{"formula": "NbSTe", "sg": "R3m", "case": "constrained to the ReSTe lattice", "xc": "rev-vdW-DF2", "density of electronic states g(E) within roughly 0.2 eV on either side of the Fermi level [states/eV per atom]": 1.669, "average band velocity magnitude at EF [10⁵ m/s]": 1.541}